Computed values

amorphous mixed oxide of indium, gallium and zinc in the atomic proportions 1:2:1, Ga atom (bonded to 4 O; 3.09 Å from the defect) at interstitial H (charge +1; as a hydroxyl; nearest metals Ga at 2.5 Å, Zn at 2.5 Å, Zn at 2.6 Å, In at 2.8 Å and Ga at 3.0 Å)
functional: LAK on r2SCAN geometries
remark: such values missed their lab check; a learned potential made the glass
⁷¹Ga quadrupolar coupling constant C_Q: -14.0 MHz

amorphous Ga-Zn oxide (Ga:Zn = 1:2), Ga atom (bonded to 4 O; 3.58 Å from the defect) at interstitial H (charge -1; as a hydroxyl; nearest metals Ga at 2.5 Å, Zn at 2.6 Å, Zn at 2.7 Å, Zn at 2.8 Å and Ga at 2.8 Å)
functional: LAK on r2SCAN geometries
remark: such values missed their lab check; a learned potential made the glass; metals trap two of the electrons, and in HSE06 such forms are almost never as stable as charge +1
⁷¹Ga quadrupolar coupling constant C_Q: 13.0 MHz

non-crystalline In-Ga oxide of metal composition In:Ga = 1:5, Ga atom (bonded to 4 O; 2.71 Å from the defect) at an O vacancy (charge +2; the missing O was bonded to 1 In and 2 Ga; nearest metals Ga at 2.2 Å, In at 2.3 Å, Ga at 2.7 Å, Ga at 2.9 Å and Ga at 3.3 Å)
functional: LAK on r2SCAN geometries
remark: such values missed their lab check; a learned potential made the glass
⁷¹Ga quadrupolar coupling constant C_Q: 20.3 MHz

am-Ga2O3, Ga atom (bonded to 6 O; 3.48 Å from the defect) at an O vacancy (charge 0; the missing O was bonded to 3 Ga; nearest metals Ga at 1.5 Å, Ga at 1.6 Å, Ga at 2.1 Å, Ga at 3.2 Å and Ga at 3.4 Å)
functional: LAK on r2SCAN geometries
remark: such values missed their lab check; a learned potential made the glass
⁷¹Ga quadrupolar coupling constant C_Q: -13.6 MHz

amorphous Ga-Zn oxide (Ga:Zn = 1:1), Ga atom (bonded to 4 O; 3.29 Å from the defect) at interstitial H (charge -1; as a hydroxyl; nearest metals Zn at 2.5 Å, Zn at 2.6 Å, Zn at 3.0 Å, Ga at 3.0 Å and Zn at 3.2 Å)
functional: r²SCAN
remark: such values missed their lab check; a learned potential made the glass; metals trap two of the electrons
⁷¹Ga quadrupolar coupling constant C_Q: 7.3 MHz
quadrupole asymmetry parameter η: 0.88

amorphous In-Ga oxide (In:Ga = 1:1), Ga atom (bonded to 4 O; 2.96 Å from the defect) at interstitial H (charge -1; as H on metal; nearest metals In at 1.8 Å, Ga at 2.9 Å, Ga at 3.0 Å, Ga at 3.2 Å and Ga at 3.3 Å)
functional: HSE06 on r2SCAN geometries
remark: such values missed their lab check; a learned potential made the glass; usually not the lowest form at this charge
⁷¹Ga quadrupolar coupling constant C_Q: 17.7 MHz

non-crystalline Ga-Zn oxide of metal composition Ga:Zn = 5:1, Ga atom (bonded to 4 O and 1 H; to 4 O without the defect; 1.76 Å from the defect) at an O vacancy with one H 4.0 Å away (charge +1; as H on metal; the missing O was bonded to 3 Ga; the metals nearest to the vacant site are Ga at 1.7 Å, Ga at 2.1 Å, Ga at 2.4 Å, Ga at 3.0 Å and Ga at 3.4 Å)
functional: LAK on r2SCAN geometries
remark: such values missed their lab check; a learned potential made the glass; includes a lasting rearrangement of the glass
⁷¹Ga quadrupolar coupling constant C_Q: 21.9 MHz

non-crystalline In-Ga oxide of metal composition In:Ga = 1:2, Ga atom (bonded to 4 O; 3.99 Å from the defect) at an O vacancy holding one H (charge -1; as H on metal; the missing O was bonded to 1 In and 3 Ga; nearest metals Ga at 1.7 Å, Ga at 1.9 Å, Ga at 2.2 Å, In at 2.5 Å and Ga at 3.4 Å)
functional: HSE06 on r2SCAN geometries
remark: such values missed their lab check; a learned potential made the glass; it may ionize in a larger cell; metals trap two of the electrons, and in HSE06 such forms are almost never as stable as charge +1
⁷¹Ga quadrupolar coupling constant C_Q: -22.9 MHz

amorphous mixed oxide of indium, gallium and zinc in the atomic proportions 4:1:1, Ga atom (bonded to 4 O at 1.84 to 1.88 Å), defect-free, melt-quenched sample 7
functional: r2SCAN with semicore states
remark: such values missed their lab check; a learned potential made the glass
⁷¹Ga quadrupolar coupling constant C_Q: 13.0 MHz

amorphous In-Ga-Zn oxide (In:Ga:Zn = 2:3:1), Ga atom (bonded to 4 O; 2.30 Å from the defect) at interstitial H (charge -1; as a hydroxyl; nearest metals Ga at 2.3 Å, In at 2.8 Å, In at 2.8 Å, In at 2.9 Å and Ga at 2.9 Å)
functional: r²SCAN
remark: such values missed their lab check; a learned potential made the glass; metals trap two of the electrons, and in HSE06 such forms are almost never as stable as charge +1; includes a lasting rearrangement of the glass
⁷¹Ga quadrupolar coupling constant C_Q: -14.7 MHz
quadrupole asymmetry parameter η: 0.82

non-crystalline Ga-Zn oxide of metal composition Ga:Zn = 2:1, Ga atom (bonded to 4 O; to 5 O without the defect; 2.47 Å from the defect) at an O vacancy holding one H (charge +1; as H on metal; the missing O was bonded to 2 Ga and 1 Zn; nearest metals Ga at 2.1 Å, Zn at 2.4 Å, Ga at 2.5 Å, Ga at 2.6 Å and Zn at 3.2 Å)
functional: HSE06 on r2SCAN geometries
remark: such values missed their lab check; a learned potential made the glass
⁷¹Ga quadrupolar coupling constant C_Q: 15.5 MHz

amorphous In-Ga-Zn oxide (In:Ga:Zn = 1:4:1), Ga atom (bonded to 4 O; 2.58 Å from the defect) at an O vacancy holding two H (charge +2; as one H on metal and a hydroxyl; the missing O was bonded to 1 In, 1 Ga and 1 Zn; nearest metals Ga at 2.1 Å, Zn at 2.2 Å, In at 2.7 Å, Ga at 2.8 Å and Zn at 3.1 Å)
functional: r²SCAN
remark: such values missed their lab check; a learned potential made the glass
⁷¹Ga quadrupolar coupling constant C_Q: 22.1 MHz
quadrupole asymmetry parameter η: 0.86

amorphous InGaZnO4 quenched at 3 K/ps, Ga atom (bonded to 4 O; 2.62 Å from the defect) at interstitial H (charge +1; as a hydroxyl; nearest metals Zn at 2.3 Å, Zn at 2.4 Å, Zn at 2.5 Å, Ga at 2.6 Å and In at 2.9 Å)
functional: r²SCAN
remark: such values missed their lab check; a learned potential made the glass; includes a lasting rearrangement of the glass; the sign means little, as η is near 1
⁷¹Ga quadrupolar coupling constant C_Q: -19.7 MHz
quadrupole asymmetry parameter η: 0.92

non-crystalline In-Ga oxide of metal composition In:Ga = 3:1, Ga atom (neighbours O at 1.91, 1.94, 2.01 and 2.11 Å; H at 1.60 Å; nearest metal Ga at 3.11 Å; 1.6 Å from the defect) at interstitial H (charge -1; as H on metal; nearest metals Ga at 1.6 Å, Ga at 2.9 Å, In at 2.9 Å, In at 3.0 Å and Ga at 3.2 Å)
functional: HSE06 on r2SCAN geometries
remark: such values missed their lab check; a learned potential made the glass; usually not the lowest form at this charge
⁷¹Ga quadrupolar coupling constant C_Q: 17.8 MHz
quadrupole asymmetry parameter η: 0.21

amorphous mixed oxide of indium, gallium and zinc in the atomic proportions 1:3:6, Ga atom (bonded to 4 O and 1 H; to 4 O without the defect; 1.74 Å from the defect) at interstitial H (charge -1; as H on metal; nearest metals Zn at 1.7 Å, Ga at 1.7 Å, Zn at 2.5 Å, Zn at 2.9 Å and Zn at 3.1 Å)
functional: HSE06 on r2SCAN geometries
remark: such values missed their lab check; a learned potential made the glass; usually not the lowest form at this charge
⁷¹Ga quadrupolar coupling constant C_Q: 16.4 MHz

non-crystalline In-Ga oxide of metal composition In:Ga = 2:1, Ga atom (bonded to 5 O; 2.41 Å from the defect) at interstitial H (charge +1; as a hydroxyl; nearest metals Ga at 2.4 Å, Ga at 2.4 Å, Ga at 2.4 Å, In at 2.8 Å and In at 2.9 Å)
functional: LAK on r2SCAN geometries
remark: such values missed their lab check; a learned potential made the glass; the sign means little, as η is near 1
⁷¹Ga quadrupolar coupling constant C_Q: 11.1 MHz